First-principles data

Cu (Fm-3m), Mn-B pair (Mn on Cu's site and interstitial B), 108-site supercell, 2.06 Å apart, sharing 4 host neighbours, B beside 5 Cu by DFT (r2SCAN) → μ(Mn) 3.61 Bohr magnetons, μ(B) 0.09 Bohr magnetons
diniobium nitride (Nb₂N) (P3̄1m, no. 162), manganese diffusion via vacancies, replacing niobium, with a niobium-site vacancy as its partner by RPBE on r2SCAN geometries → magnetic moment of the manganese atom in the minimum-energy configuration 2.88 Bohr magnetons